According to r²SCAN+rVV10 on rescaled r²SCAN geometries, He trapped at a vacancy of Si in Ni2Si in Pnma (remark: not checked against measurements) has a log₁₀ c_v for 50% He trapping at 100 °C (c_v in vacancies per host atom) of -38.1, a log₁₀ c_v for 50% He trapping at 400 °C (c_v in vacancies per host atom) of -21.5 and a log₁₀ c_v for 50% He trapping at 800 °C (c_v in vacancies per host atom) of -13.9.
According to RPBE on rescaled r²SCAN geometries, the V_Pd–He complex in palladium silicide Pd2Si in P-62m (the lowest of the inequivalent Pd sites) (remark: not checked against measurements) has a log₁₀ c_v for 50% He trapping at 100 °C (c_v in vacancies per host atom) of -18.0, a log₁₀ c_v for 50% He trapping at 400 °C (c_v in vacancies per host atom) of -10.3 and a log₁₀ c_v for 50% He trapping at 800 °C (c_v in vacancies per host atom) of -6.7.